First-principles data

Mg2InSi (magnesium indium silicide) (space group P21/m) was studied in r2SCAN meta-GGA, where its mean ε2 over 800–2500 nm (interband only, no Drude term) equals 31.